Calculated properties

Crystal; Symmetry; Method; Remark; Highest optical phonon frequency at Γ [cm-1]
La2Rh2In3; C2/m; MACE-MPA-0 (machine-learned potential); without LO-TO splitting; 172
ordered Cd0.2Hg0.8S0.4Se0.6; Imm2, #44; Stillinger-Weber (force field); without LO-TO splitting; 341